DFT (PBEsol) predicts that a nanosheet of Janus PtSSe (space group P3m1) (2L) (remark: doubtful) has an E_vac − E_VBM of 5.5 eV.
DFT (PBE) gives the (11-20) surface plane of GaAlNAs (space group P3m1) (slab thickness = 7.0 Å) an E_vac − E_VBM of 4.9 eV.